Computed values

formula; space group; functional; remark; result
Nb-doped WS2 (10^19 cm⁻³) grown at 900 °C with an anion share of 0.7; -; VASP (PBEsol); an upper limit; log10 of the compensating charge density in cm⁻³ 12
ThMn2Ge2; I4/mmm; r2SCAN; -; "ρ_calc 8.58 g cm⁻³; E_compound − E_competing phases -126 meV atom⁻¹; atomization energy per atom 4.63 eV per atom; density of states at the Fermi level 0.26 per eV per atom"